bare TiN(100), reaction MoO2Cl2 → MoO2Cl* + Cl* at a full inhibitor layer of benzotriazole (bound by benzotriazole → C6H4N3* + ½ H2; 5.0 per nm²), 1.78 nm² cell by r2SCAN+rVV10 (remark: its electronic state is in doubt) => Bader net atomic charge of the reacting Ti at the saddle point 1.92 e, Bader net atomic charge of the reacting Mo at the saddle point 2.27 e, Bader net atomic charge of the reacting Cl at the saddle point -0.72 e
bare C54-TiSi2(001) slab, reaction H2 → H* + H*, surface cell area 1.57 nm² by r2SCAN+rVV10 (remark: the slab has a lower form) => Bader net atomic charge of the reacting Ti at the saddle point 1.35 e